DFT results

| Crystal | Case | Functional | Remark | ⟨ICOHP⟩ of S–Zr bonds for an added S atom bound to 4 Zr with at least one of them over 0.6 Å higher than itself [eV] | Bond order (ICOBI) averaged over the bonds from added S to its Zr neighbours (4 bonded, one or more over 0.6 Å higher than the S) |
|---|---|---|---|---|---|
| initially clean ZrN(100) after adsorption of 14.3 S atoms per nm² | 0.84 nm² surface cell | r²SCAN+rVV10 | a rebuilt layer, which a real surface needn't reach; from a provisional projection; its electronic state is in doubt; the slab may be too thin | -2.67 | 0.45 |